First-principles data

intermetallic AuAgCu (Imm2) by PBEsol → DOS within ~0.2 eV of EF 0.268 states/eV per atom, mean carrier speed at the Fermi energy 10.91 10⁵ m/s, Voigt–Reuss–Hill shear modulus 30.67 GPa, VRH Young's modulus 86.11 GPa, orientationally averaged unscreened plasma frequency 7.847 eV, ρ0λ averaged over transport directions 9.404 10⁻¹⁶ Ω m²
intermetallic LaPt₄Zn (Cmmm) by PBEsol → DOS within ~0.2 eV of EF 0.418 states/eV per atom, Voigt–Reuss–Hill shear modulus 61.90 GPa, VRH Young's modulus 166.2 GPa, Poisson's ratio (Voigt–Reuss–Hill average) 0.343, longitudinal wave velocity of the polycrystalline aggregate 4.121 km s⁻¹, speed of sound (shear waves, polycrystal) 2.016 km s⁻¹
calcium scandium nitride (CaSc₃N) (Pm-3m) by r2SCAN+SOC → DOS within ~0.2 eV of EF 1.348 states/eV per atom
hafnium molybdenum nitride (Hf₃MoN₄) (I4/mmm) by HSE06 → DOS within ~0.2 eV of EF 0.391 states/eV per atom
L12 ZrAl₃ (Pm-3m) by optB88-vdW → DOS within ~0.2 eV of EF 0.468 states/eV per atom, mean carrier speed at the Fermi energy 6.976 10⁵ m/s
intermetallic Ni₂WCu (P4/mmm) by HSE03 → DOS within ~0.2 eV of EF 0.380 states/eV per atom, mean carrier speed at the Fermi energy 6.557 10⁵ m/s
Sc2MnCo2Sn (P-3m1) by v2-sregTM → DOS within ~0.2 eV of EF 0.416 states/eV per atom, spin polarization P close to the Fermi level 28.74 %, largest single-site spin moment (m_max) 3.263 Bohr magnetons
hcp Mg, -3.6% uniaxial strain along [11-20], other dimensions held by PBEsol → DOS within ~0.2 eV of EF 0.393 states/eV per atom, mean carrier speed at the Fermi energy 9.313 10⁵ m/s, orientationally averaged unscreened plasma frequency 7.702 eV, ρ0λ averaged over transport directions 9.618 10⁻¹⁶ Ω m², uniaxial tensile stress (negative in compression) -2.402 GPa
Ta₄AuC₂As (P-6m2) by r2SCAN-L → DOS within ~0.2 eV of EF 0.336 states/eV per atom
Sc₄NSe₃ (Cmmm) by WC → DOS within ~0.2 eV of EF 0.401 states/eV per atom
intermetallic MoCu₃ (P4/mmm), on the lattice of TaCu3 by N12-SX → DOS within ~0.2 eV of EF 0.458 states/eV per atom, mean carrier speed at the Fermi energy 6.015 10⁵ m/s
intermetallic Mo₂CrMn₃ (R-3m), +1% biaxial strain in the (0001) plane by BLYP → DOS within ~0.2 eV of EF 1.535 states/eV per atom, strain energy 2.589 meV atom⁻¹, half-trace of the in-plane stress tensor (compression negative) 3.494 GPa
hafnium titanium selenide (Hf₂TiSe₆) (R-3), -1.5% biaxial strain in the (0001) plane by rVV10 → DOS within ~0.2 eV of EF 0.151 states/eV per atom, strain energy 4.509 meV atom⁻¹, half-trace of the in-plane stress tensor (compression negative) -1.928 GPa
hafnium sulfide (Hf₂S) (P6₃/mmc), -2.4% biaxial strain in the (10-10) plane by PBEsol → DOS within ~0.2 eV of EF 0.374 states/eV per atom, strain energy 17.66 meV atom⁻¹, half-trace of the in-plane stress tensor (compression negative) -6.365 GPa
MoGeSi (Cmmm) by WC → DOS within ~0.2 eV of EF 0.134 states/eV per atom
ordered CdTe₀.₂₅Se₀.₇₅ (Pm-3m) by WC → DOS within ~0.2 eV of EF 0.321 states/eV per atom
intermetallic Ir₂RhCu (I-4m2), on the lattice of Ir2RhPt by SCAN → DOS within ~0.2 eV of EF 1.003 states/eV per atom, mean carrier speed at the Fermi energy 3.708 10⁵ m/s
V2W3 (R-3m) by vdW-DF-cx → DOS within ~0.2 eV of EF 0.542 states/eV per atom
intermetallic Ta₂Ru (P-3m1) by TPSS → DOS within ~0.2 eV of EF 0.395 states/eV per atom
calcium palladium zinc germanide (CaPdZnGe) (R3m) by r2SCAN → DOS within ~0.2 eV of EF 0.438 states/eV per atom, mean carrier speed at the Fermi energy 5.896 10⁵ m/s, orientationally averaged unscreened plasma frequency 4.796 eV, in-plane Drude plasma frequency 5.168 eV, intraband plasma frequency ωp (E ∥ c) 3.947 eV, ρ0λ averaged over transport directions 14.60 10⁻¹⁶ Ω m²
intermetallic ErCoCu (Imma) by HSE06 (remark: doubtful: it relaxed to a cell whose proportions differ from the given one's by over 8%) → DOS within ~0.2 eV of EF 0.335 states/eV per atom, spin polarization P close to the Fermi level 35.58 %, largest single-site spin moment (m_max) 2.788 Bohr magnetons
intermetallic TiRhSn (P6₃/mmc) by LDA → DOS within ~0.2 eV of EF 0.715 states/eV per atom
intermetallic YZr₂Rh (P4mm) by PBEsol → DOS within ~0.2 eV of EF 1.270 states/eV per atom, mean carrier speed at the Fermi energy 2.533 10⁵ m/s, Voigt–Reuss–Hill shear modulus 34.27 GPa, VRH Young's modulus 91.54 GPa, c11 148.2 GPa, c12 77.41 GPa
MgHf2Zn (P4mm) by vdW-DF2 → DOS within ~0.2 eV of EF 0.836 states/eV per atom, mean carrier speed at the Fermi energy 3.367 10⁵ m/s
chromium molybdenum vanadium nitride (Cr₂MoVN₄) (P3m1), +1.6% biaxial strain in the (0001) plane by HSE06 → DOS within ~0.2 eV of EF 0.346 states/eV per atom, strain energy 10.62 meV atom⁻¹, half-trace of the in-plane stress tensor (compression negative) 11.93 GPa
ω-Nb (P6/mmm), +3% uniaxial strain along [1-100], other dimensions held by HSE06 → DOS within ~0.2 eV of EF 0.871 states/eV per atom, mean carrier speed at the Fermi energy 5.377 10⁵ m/s, strain energy 13.83 meV atom⁻¹, uniaxial tensile stress (negative in compression) 7.676 GPa
Sc₂O₂Te (P-3m1) by PBEsol → DOS within ~0.2 eV of EF 0.130 states/eV per atom, Voigt–Reuss–Hill shear modulus 62.39 GPa, VRH Young's modulus 159.6 GPa, c11 191.8 GPa, c12 85.12 GPa, c13 80.86 GPa
intermetallic Zr₂TiZn (P4₂/mmc) by HSE06 → DOS within ~0.2 eV of EF 0.723 states/eV per atom
Pt2IrSi3 (P4/mmm) by HSE06 → DOS within ~0.2 eV of EF 0.336 states/eV per atom
intermetallic Au₄Ag₃ (I4/mmm) by PBEsol → DOS within ~0.2 eV of EF 0.308 states/eV per atom
intermetallic VMnCd (I4mm) by SCAN+rVV10 → DOS within ~0.2 eV of EF 0.489 states/eV per atom, mean carrier speed at the Fermi energy 1.944 10⁵ m/s
yttrium zirconium nitride (YZr₂N₃) (I4/mmm), +1% biaxial strain in the (001) plane by MS-B86bl → DOS within ~0.2 eV of EF 0.273 states/eV per atom, strain energy 3.833 meV atom⁻¹, half-trace of the in-plane stress tensor (compression negative) 4.765 GPa